AlNO4 (I-4) / PBEsol / heat of formation: -1.2 eV/atom